In3Al2AsSb4 (space group R3m) ((10-10) in-plane biaxial strain of -1%) was studied in r2SCAN0, where its computed band gap equals 1.15 eV.